Computed values

MACE-MPA-0+D3(BJ) (machine-learned potential) run on trigonal Os2SrO6(10-11) surface in P-31m, 6.8 Å thick finished: specific surface energy = 1.03 J/m^2
HSE06 run on LaVO4 in I41/a, (001) surface, 5.9 Å film finished: specific surface energy = 0.58 J/m^2
r2SCAN run on tetragonal CrW2(001) surface in I4/mmm, 13.7 Å thick finished: specific surface energy = 4.29 J/m^2
r²SCAN+D3(BJ)-ATM run on trigonal NaKPH(11-20) surface in P3m1, 7.4 Å thick finished: specific surface energy = 0.48 J/m^2
WC run on tetragonal SnWV(110) surface in I4/mmm, 8.9 Å thick (remark: doubtful: it includes the strain energy of another functional's geometry) finished: specific surface energy = 2.01 J/m^2
SevenNet-l3i5 (machine-learned potential) run on orthorhombic ZrCa2O4(100) surface in Pbam, 14.2 Å thick finished: specific surface energy = 1.22 J/m^2
PBEsol run on Ti6Sn2O in Fm-3m, (111) surface, 9.5 Å film finished: specific surface energy = 1.77 J/m^2
SevenNet-0 (machine-learned potential) run on monoclinic GaAu2Mg3Ca2(010) surface in Cm, 8.7 Å thick finished: specific surface energy = 0.62 J/m^2
SevenNet-l3i5 (machine-learned potential) run on orthorhombic Mo2BaF8(010) surface in Immm, 12.5 Å thick (remark: not the ground state) finished: specific surface energy = 0.08 J/m^2
r²SCAN+rVV10 run on monoclinic VP4(001) surface in C2/c, 8.1 Å thick (remark: doubtful: it includes the strain energy of another functional's geometry) finished: specific surface energy = 1.22 J/m^2
r²SCAN+SOC run on tetragonal Pd2ZrSr(110) surface in P4/mmm, 4.8 Å thick (remark: doubtful: it includes the strain energy of another functional's geometry) finished: specific surface energy = 0.88 J/m^2
HSE06 run on hexagonal YSi2(10-11) surface in P6/mmm, 13.1 Å thick (remark: doubtful: it includes the strain energy of another functional's geometry) finished: specific surface energy = 0.60 J/m^2
optB86b-vdW run on tetragonal AlRu3Nb2(101) surface in P4/mmm, 11.7 Å thick (remark: doubtful: it includes the strain energy of another functional's geometry) finished: specific surface energy = 3.04 J/m^2
LDA run on hexagonal Mo3RbSe3(0001) surface in P6_3/m, 4.5 Å thick (remark: doubtful: it includes the strain energy of another functional's geometry) finished: specific surface energy = 1.04 J/m^2
LDA run on tetragonal Cd2SeTe(100) surface in P4/nmm, 6.2 Å thick (remark: doubtful: it includes the strain energy of another functional's geometry) finished: specific surface energy = 0.73 J/m^2
PBEsol run on monoclinic CuYSrSe3(010) surface in P2_1/m, 8.1 Å thick finished: specific surface energy = 0.75 J/m^2
HSE06 run on tetragonal Ta2HfN(100) surface in P4/nmm, 8.1 Å thick (remark: doubtful: it includes the strain energy of another functional's geometry) finished: specific surface energy = 2.67 J/m^2
r2SCAN run on monoclinic La6GeTe5(010) surface in C2/m, 6.7 Å thick finished: specific surface energy = 0.69 J/m^2
PET-OMat-S (machine-learned potential) run on cubic Se(111) surface in Pm-3m, 9.7 Å thick finished: specific surface energy = 0.10 J/m^2 [measured: Se (P3121): mean surface energy 0.291 J/m² (sessile drop)]
optPBE-vdW run on monoclinic Al3GaW3Ge2(001) surface in C2, 13.3 Å thick (remark: doubtful: it includes the strain energy of another functional's geometry) finished: specific surface energy = 1.93 J/m^2
PET-OMAD-S (machine-learned potential) run on rhombohedral Sc2TeS(11-20) surface in R3m, 5.6 Å thick finished: specific surface energy = 1.04 J/m^2
PET-OMAD-S (machine-learned potential) run on rhombohedral Sn2HfMg(10-10) surface in R-3m, 5.7 Å thick finished: specific surface energy = 0.95 J/m^2
LDA+U run on monoclinic V3CaO8(110) surface in C2/m, 14.0 Å thick (remark: doubtful: it includes the strain energy of another functional's geometry) finished: specific surface energy = 1.28 J/m^2
r²SCAN+rVV10 run on orthorhombic Ga5Co2Sr(100) surface in Immm, 9.9 Å thick finished: specific surface energy = 1.45 J/m^2